First-principles data

compound	space group	case	theory	remark	result
clean ($\bar{1}$11) surface of ZrO$_{2}$ in the monoclinic phase	-	band of the Hf-O stretch of O bonded to Hf and two Zr (mixed with the skeletal bend at Zr bonded to seven O; one mode per cell) at the reacting site after the step HfCl4 → HfCl3* + Cl*, 1.3 nm² cell	r2SCAN+rVV10	the product may have lower forms	mean bond length ⟨r⟩ of the stretching bonds 1.970 Å; Cartesian spring constant between the bonded atoms along the internuclear axis 14.1 eV/Å²; band composition (share of the assigned motion) 41 %
HfSiO4	I41/amd	Al on Si's site next to P on Si's site, in its lowest form at each charge	DD-r2SCAN	not checked against measurements	trap level E$_{t}$ − E$_{v}$ (1+/0) 1.20 eV; pressure coefficient of ε(+1/0) − E$_{V}$ -5 meV/GPa; d(E$_{C}$ − E$_{T}$)/dp, +1/0 level 29 meV/GPa
homogeneous gas-phase protolytic reaction between AlH(CH$_{3}$)F and HF producing AlHF$_{2}$ and CH$_{4}$	-	-	ωB97M-V//ωB97X-D3(BJ)	-	ΔH$_{rxn}$ at 298 K -181.2 kJ/mol; Gibbs free energy of reaction at 100 °C and 1 bar -175.5 kJ/mol; Gibbs free energy of reaction at 200 °C and 1 bar -173.9 kJ/mol; Gibbs free energy of reaction at 300 °C and 1 bar -172.1 kJ/mol; Gibbs free energy of reaction at 400 °C and 1 bar -170.2 kJ/mol
alpha-alumina	-	pair made of a zinc-for-aluminum substitution and hydrogen at an interstitial site, net spin 0 μB at charge 0 and 1 μB at charge -1, in a metastable form at charge -1	r²SCAN	one charge is never the lowest (negative U); one vibration describes it poorly; from an extrapolated curve; such barriers missed their lab check, and real ones can be far lower	classical e⁻ capture barrier (CCD curve crossing, q$_{initial}$ = 0) 0.80 eV; Marcus barrier for electron capture in charge state 0 0.52 eV
O substituting for N at the Σ7 (21-30) twin boundary in WC-type TaN	-	substituting for N 2.3 Å from the boundary plane, one solute atom per 0.90 nm²	r²SCAN	not checked against measurements	impurity segregation energy with respect to a substitutional lattice site in bulk TaN (negative if bound) -0.82 eV
cubic BAs	F-43m	C on As's site next to Si on B's site, charge 0, C3v symmetry, local vibrational mode: the 7th highest of 9, 2-fold degenerate, in a phonon gap	r²SCAN	its lab check passed, but had no case like this	¹²C→¹³C isotope shift of the harmonic frequency for the defect's C atom -1.7 cm⁻¹; change in harmonic wavenumber when the defect's silicon-28 atom is replaced by silicon-30 -7.6 cm⁻¹
titanium diboride (TiB$_{2}$)	P6/mmm, no. 191	AlB2-type structure, in tension along [2-1-10], other stresses relaxed	r²SCAN	past the first instability in r2SCAN	true stress at 20% elongation 71.9 GPa; true stress at 22.5% elongation 74.0 GPa; true stress at 25% elongation 75.0 GPa; true stress at 27.5% elongation 74.8 GPa; true stress at 30% elongation 73.9 GPa; true stress at 32.5% elongation 72.1 GPa
CH3CHCH3 adsorbed on Al/Cu-terminated θ-CuAl2(101)	-	-	rev-vdW-DF2	-	smallest bond length between C of the adsorbate and Al of the surface 2.03 Å; C–C bond length in the adsorbate 1.53 Å
SiHI2 adsorbed on Co/Si-terminated CoSi(100) precovered with 2.6 acac per nm²	-	1.56 nm² cell, acac: acetylacetonate	r2SCAN+rVV10//rev-vdW-DF2	the same calculation in rev-vdW-DF2 missed its lab check on clean surfaces; the slab's lower magnetic state isn't used	formation energy referenced to gas-phase HI, SiH$_{4}$ and H$_{2}$ -2.59 eV
SiH$_{3}$N(CH$_{3}$)$_{2}$ + SiCl(CH$_{3}$)$_{3}$ → SiH$_{2}$ClN(CH$_{3}$)$_{2}$ + SiH(CH$_{3}$)$_{3}$ TS (ligand exchange, gas phase)	-	singlet path	ωB97X-D3(BJ)	-	r(Si–H) for the bond being formed 1.65 Å; Mayer bond order of the incipient Si···H bond 0.43
TiO(C$_{9}$H$_{6}$NO)(OH)$_{3}$²⁻ ion in water solution	-	octahedral, singlet, ligand bound by 1 phenolic O and 1 ring N; ligand, in any protonation state: 8-hydroxyquinolinate	ωB97M-V/SMD//B3LYP-D4 with 12 explicit outer waters	-	summed IAO partial charge of the outer waters -0.75 e
amorphous Ga-Zn oxide (Ga:Zn = 1:1)	-	Ga atom (bonded to 4 O; 3.34 Å from the defect) at an O vacancy (charge 0; the missing O was bonded to 2 Ga and 1 Zn; nearest metals Zn at 1.5 Å, Ga at 1.6 Å, Ga at 2.5 Å, Zn at 3.0 Å and Ga at 3.3 Å)	r²SCAN	not checked against measurements; a learned potential made the glass; with the core hole its sign may differ	Ga 1s binding energy shift without final-state effects, relative to the Ga average in the defect-free film -0.40 eV; initial-state Ga 1s core-level binding energy shift relative to the same atom in the defect-free structure -0.08 eV
C_O + F near the interface of amorphous Al$_{2}$O$_{3}$ on amorphous InGaZnO$_{4}$	-	6.3 Å into the amorphous InGaZnO4 from interface 2	HISS	one site in one model; shallow levels aren't counted; includes a wider rearrangement of the stack; its depth differs with its charge	stable charge state q at E$_{F}$ = E$_{V}$ (amorphous InGaZnO$_{4}$) 5 e
reaction Si(CH$_{3}$)$_{3}$* → Si(CH$_{3}$)$_{2}$* + CH$_{3}$* on Al/Cu-terminated η2-CuAl(001) (axes b < c < a)	-	-	rev-vdW-DF2	-	d$_{TS}$(Si-C), breaking bond 2.83 Å; abs(ν$_{imag}$) at the TS, rigid slab 78 cm⁻¹; net Bader charge of the adsorbate at the transition state -0.47 e; ΔE$_{ZPE}$‡ for the forward reaction -0.05 eV
hydrolytic cleavage of the silicon–germanium bond of the SiGe model compound Si(GeH$_{3}$)(OH)$_{2}$-GeH$_{3}$ by H2O in an aqueous medium	-	no further explicit waters, etchant at 1 mol/L, an alternative to the lowest path found, direct path with no adduct	DLPNO-CCSD(T)/CBS//B3LYP-D4 plus ωB97M-V/SMD solvation	this method missed its lab check; ωB97M-V's barriers for Ge and SiGe are far above those from measured etch rates	maximum Gibbs energy rise from the reactants or any minimum to a later transition state at 25 °C 135.5 kJ/mol
adsorbate-free Pd(111) surface	-	ordered monolayer of the amine C10H6F17N (R-NH2 → RNH2*, R = 1H,1H,2H,2H-perfluorodecyl), 3.81 molecules per nm², 1 per cell	BEEF-vdW on rev-vdW-DF2 geometries	this kind of calculation missed its lab check; r2SCAN+rVV10's magnetism here may be an artefact; such changes were mostly too negative	work function shift ΔΦ on coating -1.53 eV
a Ga vacancy near the interface of SiO2 on the polar faces of GaN	-	5.9 Å into the GaN from interface 1, the Ga face, (0001), of GaN against SiO2, at a site bonded to 4 N	HSE06	one site in one model; a metastable level; the defect moves or rebonds away from this site; a broken-symmetry spin state; this method missed its lab check; includes rebonding	E$_{T}$,vert(+2→+1) − E$_{V}$(GaN) 1.81 eV; relaxation energy after the vertical transition from charge +2 to +1 0.81 eV; ΔQ = (Σ m$_{i}$ ΔR_i²)^½ between charge states +2 and +1 11.9 amu^½ Å
amorphous phase of In-Ga-Zn-O with 3:2:1 cation stoichiometry	-	Ga atom (bonded to 4 O; 3.68 Å from the defect) at an O vacancy (charge 0; the missing O was bonded to 1 In, 1 Ga and 2 Zn; nearest metals In at 1.7 Å, Zn at 1.9 Å, Zn at 2.2 Å, Ga at 2.6 Å and In at 3.6 Å)	r²SCAN	not checked against measurements; a learned potential made the glass; includes a lasting rearrangement of the glass; with the core hole its sign may differ	Ga 1s binding energy shift without final-state effects, relative to the Ga average in the defect-free film 0.33 eV; initial-state Ga 1s core-level binding energy shift relative to the same atom in the defect-free structure -0.12 eV
atomic Ir adsorbed on Ir(111) precovered with 3.9 N per nm²	-	1.03 nm² cell	rev-vdW-DF2	this method missed its lab check on clean surfaces	formation energy relative to the Ir bulk phase 2.19 eV; coverage-induced change in adsorption energy from the clean surface (positive if weaker) 0.36 eV
aluminum nitride (AlN)	F$\bar{4}$3m, no. 216	in tension along [100], other stresses relaxed	r²SCAN	-	lateral strain normal to both the tensile axis and [010] at 1% elongation -0.3 %; lateral strain normal to both the tensile axis and [010] at 2.5% elongation -0.8 %; lateral strain normal to both the tensile axis and [010] at 5% elongation -1.5 %; lateral strain normal to both the tensile axis and [010] at 7.5% elongation -2.2 %; lateral strain normal to both the tensile axis and [010] at 10% elongation -2.8 %; lateral strain normal to both the tensile axis and [010] at 12.5% elongation -3.2 %
HCOOH adsorbed on fluorinated anatase TiO$_{2}$(101), with 5.2 terminal F and 5.2 bridging F per nm²	-	coverage 0.86 per nm², intact	rev-vdW-DF2//r2SCAN+rVV10	not checked against measurements	adsorption energy (negative if bound) -0.37 eV
GaN(10-10), with one NH2 on each top Ga and one H on each top N	-	band of the symmetric C-H stretch of CH3 bonded to Si (3 modes per cell) at the reacting site after the step N-H* + SiMe3(NMe2) → N-SiMe3* + HNMe2, 1.0 nm² cell	rev-vdW-DF2	the product may have lower forms	mean bond length ⟨r⟩ of the stretching bonds 1.103 Å
interstitially incorporated Ag in amorphous Zr$_{2}$Al$_{2}$O$_{7}$	-	mean over cells' lowest sites	PBEsol on r2SCAN geometries	not checked against measurements; a learned potential made the glass	trap level E$_{t}$ − E$_{v}$ (2+/1+) 0.43 eV
HfO$_{2}$ in the tetragonal P42/nmc structure with La replacing 3.12% of the cations and H replacing 1.56% of the anions	-	stress-free, one quasi-random Hf31LaO63H cell	GGA-PBEsol	the same calculation in r2SCAN+rVV10 missed its lab check	energy above the polar orthorhombic phase (Pca2_1) 75.3 meV per formula unit
reaction Mo((CH3)3CN)2(N(CH3)2)2(NH3)* → Mo((CH3)3CN)2(N(CH3)2)2(NH2)* + H* on Mo/N-terminated β-Mo2N(001)	-	-	harmonic transition-state theory on r2SCAN+rVV10//rev-vdW-DF2	the same calculation in rev-vdW-DF2 missed its lab check on barriers; a much lower path may exist	lg(k$_{rev}$/s⁻¹) at 300 °C, site-normalised, unit coverages -9.5
Al(CH$_{3}$)$_{2}$Cl* → Al(CH$_{3}$)$_{2}$* + Cl* step on Al-terminated Al$_{3}$Ta(110) at a N(CH$_{3}$)$_{2}$ precoverage of 3.6 nm⁻²	-	1.4 nm² cell	RPBE//rev-vdW-DF2	the layer rearranges into a higher form than its reference, and a lower one may exist; the clean surface's value is doubtful	change in transition-state energy from the clean surface, with both energies relative to the gas 1.66 eV
the gas-phase dissociation Cu(nacnac)(N2)⁺ → Cu(nacnac) + N2⁺	-	nacnac: N,N'-dimethyl-2,4-pentanediiminato	ωB97M-V//ωB97X-D3(BJ)	not checked against measurements	fragmentation energy at 0 K 9.93 eV
reaction Al(CH$_{3}$)$_{3}$* → Al(CH$_{3}$)$_{2}$* + CH$_{3}$* on Al/Sc-terminated Al$_{3}$Sc(111) precovered with 5.2 I per nm²	-	1.16 nm² cell	optB88-vdW//rev-vdW-DF2	this method puts whole depositions too far uphill; the layer rearranges into a higher form than its reference, and a lower one may exist	ΔE of reaction with adsorbates at infinite separation -0.14 eV
single Hf adatom at a close-packed step of fcc Co(100)	-	-	r2SCAN+rVV10	the adatom is metastable, as it's lower once it enters or rearranges the surface	adatom energy at the step bottom relative to the terrace -0.970 eV
amorphous GaZnO_x (Ga/Zn = 5/1)	-	O atom (bonded to 4 Ga; 3.88 Å from the defect) at an O vacancy holding two H (charge 0; as two H on metals; the missing O was bonded to 3 Ga; nearest metals Ga at 1.8 Å, Ga at 2.1 Å, Ga at 2.2 Å, Ga at 3.1 Å and Zn at 3.4 Å)	HSE06 on r2SCAN geometries	such values missed their lab check; a learned potential made the glass	¹⁷O quadrupole coupling constant (C_Q) -1.64 MHz
an N vacancy with added F near the interface of Si3N4 on the polar faces of GaN	-	5.1 Å into the amorphous Si3N4 from interface 1, the Ga face, (0001), of GaN against Si3N4	HSE06	one site in one model; includes a wider rearrangement of the stack; this method missed its lab check	+2/0 CTL relative to the GaN VBM 3.10 eV
ordered Hf$_{0.5}$Zr$_{0.5}$O$_{2}$	Pc, no. 7	pair made of a tungsten-for-hafnium substitution and hydrogen at an interstitial site, net spin 1 μB at charge 0 and 2 μB at charge -1, in a metastable form at charge 0	DD-r2SCAN + one-dimensional multiphonon theory with HSE06 coupling	such values missed their lab check badly, and real capture can be far faster	direct multiphonon-emission cross section for conduction-band electron capture at 300 K, q = 0 4.9e-17 cm²